DFT results

1. monoclinic hafnium dioxide, Mg-on-Hf substitution (Mg_Hf), charge 0, C1 symmetry, local vibrational mode: the only one, mainly a stretch of O-O: r2SCAN (remark: its lab check passed, but had no case like this; may lie within the host's longitudinal optical band) isotope shift of the harmonic wavenumber (¹⁸O in place of ¹⁶O at the defect's O) -24.2 cm-1, isotope shift of the harmonic wavenumber (¹⁸O in place of ¹⁶O at an O 1.49 Å from the defect's O) -23.3 cm-1